amorphous InGaZnO4, O atom (bonded to 2 Ga and 1 Zn; 3.82 Å from the defect) at interstitial H (charge -1; as H on metal; nearest metals Ga at 1.8 Å, In at 2.0 Å, Ga at 2.9 Å, In at 2.9 Å and In at 3.0 Å) | LAK on r²SCAN geometries (remark: such values missed their lab check; a learned potential made the glass; usually not the lowest form at this charge) | ¹⁷O QCC (C_Q): 4.34 MHz